According to DFT-PBEsol, Cu2Au2InSb (copper gold indium antimonide) (Imm2) has an average volume per atom of 17.5 Å³ per atom.
At the HSE06+D3(BJ) level, an antimony-on-sulfur substitution in AsS (C2/m) (substitution level 1/24) shows a ΔE_sub of 1.03 eV.
At the SevenNet-l3i5 (machine-learned potential) level, a neutral platinum-site vacancy (site 2 of 5) in ordered PtSe1.4Te0.6 (P3m1) (45-atom supercell, elemental reference states) (remark: doubtful: it includes the strain energy of another functional's geometry) shows a formation energy E_f of 1.51 eV.
According to DFT-HSE06, a gold-on-platinum substitution (site 2 of 4) in TiPt4Ni3Si8 (titanium platinum nickel silicide) (Pm) (substitution level 1/8) (remark: doubtful: it includes the strain energy of another functional's geometry) has a ΔE_sub of 2.00 eV.
At the DFT-HSE06 level, the (100) facet of Rb3Mn2Br7 (rubidium manganese bromide) (I4/mmm) (7.9-Å-thick slab) (remark: not the ground state) shows a mean nearest-neighbour distance of 2.868 angstrom, a film thickness measured between the outermost atomic centers of 6.949 angstrom and a shortest nearest-neighbor distance of 2.601 angstrom.
At the MS1 level, Pd3In (Pm-3m) shows a DOS within ~0.4 eV of EF of 0.739 states/eV per atom.
At the rev-vdW-DF2 level, ZrNbSn2Se8 (zirconium niobium tin selenide) (Pm) shows an average volume per atom of 25.7 Å³ per atom.
According to r²SCAN+rVV10, a neutral oxygen-site vacancy (next to 1 Al, 2 Ga and 1 Mg) in Mg2Ga3AlO8 (magnesium gallium aluminum oxide) (C2/m) (28-atom supercell, elemental reference states) has a formation energy E_f of 5.67 eV.
At the optB88-vdW level, an indium-on-niobium substitution in Nb3Te (niobium telluride) (Pm-3n) (substitution level 1/24) (remark: doubtful: it includes the strain energy of another functional's geometry) shows a ΔE_sub of 2.01 eV.
At the PET-MAD-S 1.6+D3(BJ) (machine-learned potential) level, a sheet of Ca2CdI6 (C2/m) (1 layer) shows a heat of formation of -1.66 eV per atom.
According to r²SCAN+rVV10, a bismuth-on-tin substitution (6-fold site) in intermetallic CuMn2Sn2 (P2/c) (substitution level 1/12) (remark: doubtful: it includes the strain energy of another functional's geometry) has a ΔE_sub of 0.56 eV.
At the DFT-r2SCAN level, neutral antisite phosphorus on the nickel sublattice in NiSiP2 (P-4m2) (32-atom supercell, elemental reference states) shows a formation energy E_f of 1.05 eV.
At the HSE12s level, the (11-20) facet of intermetallic Ca2MgIn6 (P-3m1) (9.6-Å-thick slab) (remark: doubtful: it includes the strain energy of another functional's geometry) shows a surface energy per unit area of 0.65 J/m^2.
At the WC level, a neutral O vacancy in RuCoPbO6 (P312) (27-atom cell, from the pure elements) (remark: doubtful: it includes the strain energy of another functional's geometry) shows a formation energy E_f of 2.69 eV.
According to DFT-PBEsol, LaNiAl4Ge2 (lanthanum nickel aluminum germanide) (R-3m) (remark: without LO-TO splitting) has a top zone-centre optical mode of 329 cm^-1.
According to DFT-HSE06, the (010) facet of intermetallic FeCo3Pd3 (Imm2) (5.3-Å-thick slab) (remark: doubtful: the run may have ended in a false, metastable or unconverged electronic or spin state) has a DOS within ~0.2 eV of EF of 0.299 states/eV per atom, a spin polarization P close to the Fermi level of -18.42 % and a maximum local spin moment of 3.399 μB.